Computed values

According to r2SCAN+rVV10, a surface N atom (bonded to 2 H and Si, and to In of the adsorbate; 0.9 Å below the adsorbate-free surface's top heavy atom) beside intact adsorbed InMe3 on a-Si₃N₄ with 4.3 NH₂/nm² and 4.3 NH/nm² (at a coverage of 0.86/nm²) (remark: one small patch, and a learned potential made the glass; the surface is metastable, as it has a lower form; at best metastable, as a reacted form is lower) has a bond length N-H of 1.02 Å, a bond length N-Si of 1.79 Å and a bond length N-In (to the adsorbate) of 2.38 Å.